Compound, Case, Method, Remark, Result
amorphous Ga-Zn-O with Ga:Zn = 1:2, "Zn atom (bonded to 4 O at 1.91 to 2.07 Å), defect-free, melt-quenched sample 3", LAK on r2SCAN geometries, "such values missed their lab check; a learned potential made the glass; the sign means little, as η is near 1", quadrupole coupling C_Q of ⁶⁷Zn 24.5 MHz
amorphous InGaZnO4 (cooled at 270 K/ps), "Zn atom (bonded to 4 O; 3.81 Å from the defect) at an O vacancy with one H 2.1 Å away (charge -1; as H on metal; the missing O was bonded to 1 Ga and 3 Zn; the metals nearest to the vacant site are Ga at 1.7 Å, Zn at 1.8 Å, Zn at 2.0 Å, Zn at 2.6 Å and Zn at 2.7 Å)", DFT (r2SCAN), "such values missed their lab check; a learned potential made the glass; it may ionize in a larger cell; metals trap two of the electrons, and in HSE06 such forms are almost never as stable as charge +1; includes a lasting rearrangement of the glass", quadrupole coupling C_Q of ⁶⁷Zn 30.7 MHz; field-gradient asymmetry η 0.80
amorphous In-Zn-O with In:Zn = 1:5, "Zn atom (bonded to 4 O; 3.41 Å from the defect) at an O vacancy (charge 0; the missing O was bonded to 1 In and 3 Zn; nearest metals Zn at 1.6 Å, Zn at 2.1 Å, Zn at 2.3 Å, In at 2.6 Å and Zn at 3.3 Å)", HSE06 on r2SCAN geometries, such values missed their lab check; a learned potential made the glass, quadrupole coupling C_Q of ⁶⁷Zn 13.1 MHz
amorphous indium gallium zinc oxide with an atomic ratio of In:Ga:Zn = 1:1:4, "Zn atom (neighbours O at 1.92, 2.00 and 2.12 Å; H at 1.63 Å; nearest metal Ga at 2.93 Å; 1.64 Å from the defect) at an O vacancy with one H 3.8 Å away (charge -1; as H on metal; the missing O was bonded to 1 In, 1 Ga and 2 Zn; the metals nearest to the vacant site are Zn at 1.6 Å, In at 1.6 Å, Zn at 2.1 Å, Zn at 2.4 Å and Ga at 2.9 Å)", DFT (r2SCAN), "such values missed their lab check; a learned potential made the glass; it may ionize in a larger cell; metals trap two of the electrons, and in HSE06 such forms are almost never as stable as charge +1; the sign means little, as η is near 1", quadrupole coupling C_Q of ⁶⁷Zn 23.9 MHz; field-gradient asymmetry η 0.88
amorphous Ga-Zn-O with Ga:Zn = 1:5, "Zn atom (bonded to 5 O at 1.98 to 2.29 Å), defect-free, melt-quenched sample 6", r2SCAN with semicore states, such values missed their lab check; a learned potential made the glass, quadrupole coupling C_Q of ⁶⁷Zn 16.7 MHz
amorphous In-Zn-O with In:Zn = 1:3, "Zn atom (bonded to 4 O; 3.99 Å from the defect) (the higher in coupling of 2 such) at an O vacancy with one H 3.0 Å away (charge -1; as H on metal; the missing O was bonded to 1 In and 3 Zn; the metals nearest to the vacant site are Zn at 1.4 Å, Zn at 1.5 Å, In at 2.1 Å, Zn at 2.5 Å and Zn at 3.2 Å)", LAK on r2SCAN geometries, "such values missed their lab check; a learned potential made the glass; it may ionize in a larger cell; metals trap two of the electrons, and in HSE06 such forms are almost never as stable as charge +1", quadrupole coupling C_Q of ⁶⁷Zn 29.2 MHz
amorphous In-Ga-Zn oxide (In:Ga:Zn = 1:2:1), "Zn atom (bonded to 3 O; to 4 O without the defect; 1.83 Å from the defect) at an O vacancy (charge 0; the missing O was bonded to 1 In, 1 Ga and 1 Zn; nearest metals Ga at 1.6 Å, Zn at 1.8 Å, In at 2.5 Å, Zn at 3.2 Å and Ga at 3.3 Å)", DFT (r2SCAN), "such values missed their lab check; a learned potential made the glass; the sign means little, as η is near 1", quadrupole coupling C_Q of ⁶⁷Zn -16.1 MHz; field-gradient asymmetry η 0.91